First-principles data

Formula, Symmetry, System, Functional, Remark, Result
YCoSi2, No. 63, -, PBEsol + Boltzmann transport, the same calculation in r2SCAN missed its lab check, "a-axis electron mean free path at 295 K, ρλ/ρ_ph 5.39 nm; b-axis electron mean free path at 295 K, ρλ/ρ_ph 4.45 nm; c-axis electron mean free path at 295 K, ρλ/ρ_ph 5.49 nm; current-weighted average electronic mean free path in the a direction at 295 K 5.97 nm; b-axis electron mean free path at 295 K (current-weighted average) 4.68 nm; c-axis electron mean free path at 295 K (current-weighted average) 5.98 nm"
TiCl* to Ti* + Cl* step over Al-terminated Al3Ti(110) pre-covered by Al(CH3) at 5.7 per nm², -, 1.4 nm² cell, RPBE//rev-vdW-DF2, "the layer has a lower arrangement that the search missed; the search may have missed a lower arrangement of the layer; no saddle, and the path may rise further", E_a along the proposed path (from the adsorbed reactant) 0.86 eV
a-InGaZnO (In:Ga:Zn = 1:3:6), -, "Ga atom (bonded to 4 O at 1.80 to 1.89 Å), defect-free, quenched sample 7", LAK on r²SCAN geometries, such values missed their lab check; a learned potential made the glass, ⁷¹Ga NMR quadrupolar coupling parameter C_Q 18.2 MHz
a-InGaZnO (In:Ga:Zn = 1:3:2), -, "O atom (bonded to 1 Ga and 2 Zn at 1.85 to 1.95 Å), defect-free, quenched sample 8", LAK on r²SCAN geometries, such values missed their lab check; a learned potential made the glass, ¹⁷O C_Q 4.11 MHz
solid Ca(C11H21N2)2 (C11H21N2 has SMILES CC(=CC(C)=NC(C)C)[N-]C(C)C), -, "molecular crystal, space group C2/c, 6 formula units per primitive cell", rev-vdW-DF2, -, calculated density 1.132 g/cm³; length of the unique-axis lattice vector 8.996 Å
biaxially strained (+3.0%) clean Si(001)-(2×1), -, "neutral N atom on Si's site, 2.51 nm² cell", rev-vdW-DF2//r²SCAN+rVV10, r2SCAN+rVV10 missed its lab check; a bare dimer is flat rather than buckled in some state; includes a rearrangement of the surface; on this stretched face a flat dimer may be lower; the dopant has lost some of that site's bonds, "E_seg(9→2), negative = favourable -1.24 eV"
α-Al2O3, R-3c, "Cl on O's site next to Zn on Al's site, charge +1, spin 1/2, about C1 symmetry, nucleus: Cl with 3 Al at 2.14 to 2.25 Å and 1 Zn at 2.41 Å, part of the defect, 2.7 Å from the atom with the most spin", PBEsol on HSE06 geometries, the isotropic part lacks core polarization; in a test radical the isotropic part was over 25% off the all-electron value, isotropic hyperfine parameter A_iso of chlorine-35 -0.32 MHz; axial part b of the chlorine-35 hyperfine interaction (where A∥ = a + 2b) 2.41 MHz
InAs (F-43m) with Sc replacing 3.12% of the In atoms (5.6×10²⁰ cm⁻³), -, "periodic array of neutral dopants, at the undoped r2SCAN+rVV10 lattice, no spin-orbit coupling", TASK on r²SCAN geometries, the same calculation in HSE06 missed its lab check, "calculated bandgap shift upon doping, measured between the host-like band edges 0.177 eV"
"wet-etch step in which OH⁻, with N(CH3)4⁺ present, breaks the Si-Si bond of SiF-Si at a corner of a ten-atom silicon cluster terminated by H (cluster model of the (111) Si face), in aqueous solution", -, "3 further explicit waters, etchant at 1 mol/L, its parts already together, associative path", LC-ωPBE-D3(BJ)/SMD//B3LYP-D4, this method missed its lab check, Gibbs free energy of the reactant complex relative to the separated reactants at 25 °C 24.1 kJ mol⁻¹; free energy of the Si–O bond-forming transition state TS1 relative to the isolated reactants at 25 °C 45.8 kJ mol⁻¹; free energy of the adduct intermediate relative to the isolated reactants at 25 °C -14.9 kJ mol⁻¹; ΔG‡ measured from the separated reactants at 25 °C (TS2: Si–Si scission and H transfer) 23.2 kJ mol⁻¹; Gibbs free energy of the product complex relative to the separated reactants at 25 °C -81.0 kJ mol⁻¹
shorted FeCAP made of (001)-oriented Pca21 Hf0.5Zr0.5O2 and Mo(110) electrodes, -, "8 cation planes thick, ordered alloy, bcc Mo strained to fit the film, abrupt single-domain model, polarization counted from cubic fluorite, with Nb in place of the metal of the electrode's first plane at its top interface", TASK on r²SCAN+rVV10 geometries, "not checked against measurements; such voltages were far off in lab checks, mostly with the wrong sign", "built-in voltage V_bi (top minus bottom electron barrier, D = 0) -0.51 V"
zinc-blende GaP, F-43m, "Cd on Ga's site next to a vacancy of P, charge +1, spin 1/2, about Cs symmetry, nucleus: P with 4 Ga at 2.36 Å, 5.79 Å from the atom with the most spin, mean of 2 alike", DD-PBE0 on HSE06 geometries, this charge is never the stable one; the isotropic part lacks core polarization, isotropic component of the phosphorus-31 hyperfine tensor 14.6 MHz; b(³¹P) (A∥ = a + 2b) 1.33 MHz
ferroelectric orthorhombic HfO2, -, "La–Ta defect pair (La(Hf)–Ta(Hf)), charge -1, spin 1/2, about C1 symmetry, nucleus: Ta with 7 O at 1.94 to 2.26 Å, part of the defect and with the most spin", DD-PBE0 on HSE06 geometries, the electron may be partly the host's own, N↑ − N↓ in the atom's Voronoi cell 0.662 electrons